{"compound": "CH4 adsorbed on Si-terminated IrSi(011) (axes b < a < c) precovered with 8.9 CH3 per nm²", "system": "1.57 nm² cell", "method": "rev-vdW-DF2", "remark": "the layer rearranges into a lower form than its reference", "net Bader charge of the adsorbate [e]": 0.00, "change in surface work function after adsorption [eV]": -0.01, "highest adsorbate normal-mode frequency (harmonic approximation) [cm⁻¹]": 3060}
{"compound": "OH adsorption on GaN(0001) with Cl coverage of three quarters relative to the top Ga atoms", "system": "undissociated, 0.95 molecules/nm²", "method": "r2SCAN+rVV10", "remark": "the slab has an unscreened polarization field; at best metastable, as a reacted form is lower in r2SCAN+rVV10", "net Bader charge of the adsorbate [e]": -0.33, "vacuum-level change caused by the adsorbate [eV]": 0.06, "adsorbate magnetic moment, Hirshfeld spin analysis, magnitude [Bohr magnetons]": 0.46}
{"compound": "GaMe3 adsorbed on β-Si3N4(10-10) with 4.5 NH2 and 4.5 NH per nm²", "system": "coverage 0.76 per nm², intact", "method": "r2SCAN+rVV10", "net Bader charge of the adsorbate [e]": -0.13, "vacuum-level change caused by the adsorbate [eV]": 0.53}
{"compound": "NH3 adsorbed on Ru(0001) precovered with 5.9 C2H5 per nm²", "system": "1.02 nm² cell", "method": "rev-vdW-DF2", "net Bader charge of the adsorbate [e]": 0.12, "change in surface work function after adsorption [eV]": -0.35, "highest adsorbate normal-mode frequency (harmonic approximation) [cm⁻¹]": 3445}
{"compound": "SiH4 on TaSi2(10-12) with Si termination and an Cl precoverage of 9.2 per nm²", "system": "supercell area of 1.53 nm²", "method": "rev-vdW-DF2", "remark": "the surface itself rearranges; an adsorbed state may be short-lived; the layer has a lower arrangement that the search missed; may include a further rebuilding of the surface; the layer is metastable", "net Bader charge of the adsorbate [e]": 0.01, "change in surface work function after adsorption [eV]": -0.01, "highest adsorbate normal-mode frequency (harmonic approximation) [cm⁻¹]": 2182}
{"compound": "AlCl3 adsorbed on Al/Ni-terminated NiAl(110) precovered with 3.2 CH2CHCH2 per nm²", "system": "0.94 nm² cell", "method": "rev-vdW-DF2", "net Bader charge of the adsorbate [e]": -0.22, "change in surface work function after adsorption [eV]": 1.08, "highest adsorbate normal-mode frequency (harmonic approximation) [cm⁻¹]": 432}
{"compound": "CH3NH/Ni2Al3(10-11) (Al-terminated)", "method": "rev-vdW-DF2", "net Bader charge of the adsorbate [e]": -0.88, "adsorption-induced work function change at a coverage of one adsorbate per 1.21 nm² [eV]": -0.32, "highest adsorbate normal-mode frequency (harmonic approximation) [cm⁻¹]": 3304}
{"compound": "clean monoclinic WO3(001) substrate after CO adsorption", "system": "undissociated, 0.92 molecules/nm²", "method": "r2SCAN+rVV10", "net Bader charge of the adsorbate [e]": 0.06, "vacuum-level change caused by the adsorbate [eV]": -0.24}
{"compound": "adsorbed I atom on the Si-terminated Mo3Si(110) surface precovered with 8.9 Cl atoms/nm²", "system": "supercell area of 1.35 nm²", "method": "rev-vdW-DF2", "remark": "the layer rearranges into a higher form than its reference, and a lower one may exist", "net Bader charge of the adsorbate [e]": -0.26, "change in surface work function after adsorption [eV]": -0.29, "highest adsorbate normal-mode frequency (harmonic approximation) [cm⁻¹]": 139}
{"compound": "N adatom on Ir(111) precovered with 5.8 N atoms per nm²", "system": "supercell area of 1.03 nm²", "method": "rev-vdW-DF2", "net Bader charge of the adsorbate [e]": -0.70, "change in surface work function after adsorption [eV]": 0.13, "highest adsorbate normal-mode frequency (harmonic approximation) [cm⁻¹]": 581}
{"compound": "CH3OH adsorbed on Mo(110) precovered with 4.5 N(CH3)2 per nm²", "system": "1.12 nm² cell", "method": "rev-vdW-DF2", "net Bader charge of the adsorbate [e]": -0.03, "change in surface work function after adsorption [eV]": -0.02, "highest adsorbate normal-mode frequency (harmonic approximation) [cm⁻¹]": 3514}
{"compound": "atomic H adsorbed on Al-terminated RuAl(100) precovered with 6.5 CH3 per nm²", "system": "1.07 nm² cell", "method": "rev-vdW-DF2", "net Bader charge of the adsorbate [e]": -0.38, "change in surface work function after adsorption [eV]": -0.03, "highest adsorbate normal-mode frequency (harmonic approximation) [cm⁻¹]": 1829}
{"compound": "atomic Rh adsorbed on Si-terminated MnP-type RhSi(011) (axes b < a < c) precovered with 2.5 Cl per nm²", "system": "1.58 nm² cell", "method": "rev-vdW-DF2", "net Bader charge of the adsorbate [e]": -0.58, "change in surface work function after adsorption [eV]": -0.15, "highest adsorbate normal-mode frequency (harmonic approximation) [cm⁻¹]": 189}
{"compound": "SiH2Cl adsorbed on Ru/Si-terminated CsCl-type RuSi(110) precovered with 2.1 tmm per nm²", "system": "0.97 nm² cell, tmm: trimethylenemethane", "method": "rev-vdW-DF2", "net Bader charge of the adsorbate [e]": -0.03, "change in surface work function after adsorption [eV]": 0.31, "highest adsorbate normal-mode frequency (harmonic approximation) [cm⁻¹]": 2109}
{"compound": "CCHC* on N-precovered Rh(111), 6.0 N nm⁻²", "system": "supercell area of 1.01 nm²", "method": "rev-vdW-DF2", "remark": "the layer has a lower arrangement that the search missed", "net Bader charge of the adsorbate [e]": -0.49, "change in surface work function after adsorption [eV]": -0.39, "highest adsorbate normal-mode frequency (harmonic approximation) [cm⁻¹]": 3055}
{"compound": "I on tetragonal MoSi2(112), Si-terminated and precovered with 5.6 I adatoms/nm²", "system": "supercell area of 1.24 nm²", "method": "rev-vdW-DF2", "remark": "the surface itself rearranges; the layer rearranges into a higher form than its reference, and a lower one may exist", "net Bader charge of the adsorbate [e]": -0.29, "change in surface work function after adsorption [eV]": -0.10, "highest adsorbate normal-mode frequency (harmonic approximation) [cm⁻¹]": 144}